Computed values

the (201) IrLa16Si11 surface in P-4, no. 81 was studied in DFT (r2SCAN), where its surface energy per unit area equals 1.03 J/m^2.
the (001) Mo3ZrB2C2 surface in Amm2, no. 38 was studied in RPBE (remark: on the ZrC side of (001), nearest to C), where its RPBE dissociative adsorption energy of N2 (adjacent fragments) equals -0.04 eV.
Within hybrid DFT (HSE06), In2SnSe4 in Pnma is found to have a theoretical E_g (direct) of 1.32 eV.
Within r2SCAN+rVV10, the (02-21) L11 PtPd surface is found to have a work function of 5.39 eV.